m-hafnium dioxide, pair made of fluorine at an interstitial site and a calcium dopant on a hafnium site, total magnetic moment 1 μB for q = -2 and 0 μB for q = -3, metastable configuration at q = -3 by DFT-HSE06 (remark: one charge is never the lowest (negative U); the host also self-traps holes; from an extrapolated curve; such barriers missed their lab check, and real ones can be far lower) → classical capture barrier from the configuration-coordinate curves (hole capture at charge -3) 0.15 eV
3C-silicon carbide, boron dopant on a silicon site, spin state with total moment 1 μB for defect charge 0 and 0 μB for defect charge -1 by DD-r²SCAN (remark: such barriers missed their lab check, and real ones can be far lower) → classical capture barrier from the configuration-coordinate curves (electron capture at charge 0) 0.21 eV